First-principles data

HSE run on CuAgAl2S2Se2 (P1, No. 1) finished: calculated band gap = 2.60 eV